Computed values

| Crystal | Symmetry | System | Method | Remark | Result |
|---|---|---|---|---|---|
| Al2GaN3 | Cc, no. 9 | point defect H_i, in the growth that favours it most | r²SCAN with HSE06 band edges | - | E_f(q = +1, EF = E_VBM) -0.22 eV; E_f(q = -1, EF = E_VBM) 5.77 eV |
| InGeTaS5 | P-1 | (1-11) surface, ending in S over 2 S | r2SCAN | - | directionally averaged tensile surface stress 0.1 N/m |
| O8P2SrZr | P-1, no. 2 | point defect Mn_Zr | r²SCAN with HSE06 band edges | further charges may be stable | number of unpaired electrons in the 0 charge state 3; number of unpaired electrons in the -1 charge state 4; number of unpaired electrons in the -2 charge state 5 |
| MgCd3O4 | P-43m | Al on Mg's site, in the growth that favours it most | r²SCAN with HSE06 band edges | Its formation energy is below zero at every Fermi level, so either the crystal takes up this defect in bulk, or a competing phase that would limit it isn't listed | E_f(q = +1, EF = E_VBM) -2.68 eV; E_f(q = 0, EF = E_VBM) -0.89 eV |
| GaInO4Zn | P2/m, no. 10 | Li_Zn–W_In pair, an ordered alloy | HSE06 | W_In(+3) may not be converged | binding energy of the complex (> 0 is attractive) for EF at the VBM 0.26 eV; binding energy of the complex (> 0 is attractive) for EF at midgap 1.04 eV |
| Mg3MoN4 | Pmn21, no. 31 | point defect Mo_i | HSE06 | further charges may be stable | charge-state transition level (+2/+1) referenced to the VBM 2.63 eV; charge-state transition level (+2/+1) under the CBM 1.62 eV; charge-state transition level (+1/0) referenced to the VBM 3.37 eV; charge-state transition level (+1/0) under the CBM 0.88 eV |
| La3Nb0.7Sb0.3O7 | Cmcm, no. 63 | configurationally random alloy | r2SCAN | The cell didn't keep the structure that is given, since the atoms of one kind of site moved 0.17 Å together, so its values are those of a distorted form | mean atomic volume 15.1 Å³ per atom |
| BaSb2Sn2 | R-3m, no. 166 | - | r²SCAN+rVV10 | - | formation energy from the elements -0.44 eV atom⁻¹ |
| C3Mg2 | C2/m, no. 12 | point defect V_Mg, in the growth that favours it most | r²SCAN with HSE06 band edges | further charges may be stable | formation energy (EF = Eg/2) 2.10 eV |
| STa6 | P-1, no. 2 | (001) slab, TaS-terminated, with Ta beneath | r2SCAN | - | γ_surf 1.90 J m⁻² |
| rutile O2Sn | - | Ga_Sn–Sb_Sn pair | r2SCAN | - | binding energy of the complex (> 0 is attractive) for (Ga_Sn–Sb_Sn)^× formed from Ga_Sn′ + Sb_Sn^• 0.46 eV |
| gamma-N4Si3 | Fd-3m, no. 227 | point defect B_Si, site 8a at 0.12 0.12 0.12 | r²SCAN with HSE06 band edges | - | charge-state transition level (0/-1) referenced to the VBM 0.68 eV; charge-state transition level (0/-1) under the CBM 4.07 eV |